| formula | space group | case | functional | remark | result |
|---|---|---|---|---|---|
| monoclinic SnHfGeSiO8 | P2 | - | DFT (PBE) | - | static permittivity 19.8 |
| anatase-type zirconia | I4_1/amd | (100) facet, 10.1 Å thick film | rSCAN | - | ionization energy 6.85 eV |
| trigonal NaAgCl2 | P3m1 | cadmium-for-sodium substitution (CdNa) (site 2 of 3), doped with 16.7% cadmium | vdW-DF-C09 | doubtful | net spin moment of the cell 0.221 μB; largest spin moment on one atom 0.115 μB |
| vanadium phosphide | - | slab model of the (10-10) surface, ca. 8 Å thick, outermost phosphorus exchanged for selenium | DFT (PBEsol) | - | mean distance to the nearest neighbour 2.339 Å; height between the outermost atoms 7.647 Å; distance from a replaced site to the nearest atom of the rest of the film 2.515 Å |